Computed values

compound, symmetry, system, method, remark, change in the rigid work of separation per H atom (from the pure crystal's) [eV], peak traction (in rigid separation) [GPa], relative change in the peak traction (from the pure crystal's) [%]
Ir, Fm-3m, "cleavage through a sheet of interstitial H in the (111) plane, Γ_H = 31.27 nm⁻² (2 per primitive 2D cell), cell charge q = 0, cleaved between atomic planes spaced by 2.22 Å", DFT (r2SCAN), not checked against measurements; the guests by themselves already part the crystal, -0.99, 1.13, -97.3